DFT results

free-standing (011) slab of polar orthorhombic (Pca21) HfO2 with 8 cation layers, polar axis along c, 4 H2O adsorbed on each surface per 37 Å² cell by r2SCAN+rVV10 (remark: not checked against measurements) → mean Bader charge of H2O bound to no cations (at the polarization's negative face) -0.01 e, avg. H2O–cation bond length (H2O bound to 1 cation, negative polar face) 2.25 Å, average Bader charge of H2O coordinated to 1 cation on the negatively polarized surface 0.02 e